DFT results

When the reaction NiCp(NO)* → Ni(Cp)* + NO* on Al/Ni-terminated NiAl(110) precovered with 6.4 CH3 per nm² (slab cell with a surface area of 0.94 nm²) is calculated with harmonic transition-state theory on RPBE//rev-vdW-DF2 (remark: the saddle has no imaginary mode on a rigid slab; may be too fast, as any rise to the separated fragments isn't counted), the log10(reaction probability per collision from the gas) at 300 °C, site blocking by the layer ignored is -17.2.
When Hf on Si's site in Si2CN4 (space group Aea2) is calculated with r²SCAN (remark: this charge state isn't settled), the d_min(Hf–N), q = +1 is 2.00 Å, the Hf off-site displacement, q = +1 is 0.27 Å, the d_min(Hf–N), q = -3 is 2.00 Å and the Hf off-site displacement, q = -3 is 0.65 Å.